First-principles data

| Compound | Symmetry | System | Method | Remark | A$_{iso}$(²⁵Mg) [MHz] | Anisotropic ²⁵Mg hyperfine coupling constant b (A∥ = a + 2b) [MHz] |
|---|---|---|---|---|---|---|
| MgO | Fm-3m | N on O's site next to Ti on Mg's site, charge +2, spin 1/2, about C2v symmetry, nucleus: Mg with 5 O at 2.03 to 2.17 Å and 1 N at 2.18 Å, 2.18 Å from the atom with the most spin, mean of 4 alike | r2SCAN on HSE06 geometries | the isotropic part lacks core polarization | 0.93 | -0.81 |